First-principles data

formula & space group & method & remark & ΔE$_{mix}$ vs. Pnma SnSe and Pnma GeSe [meV per atom] \\
\hline
ordered Sn$_{0.75}$Ge$_{0.25}$Se & Cmc2$_{1}$, #36 & PBE0 & doubtful: it includes the strain energy of another functional's geometry & 2.097 \\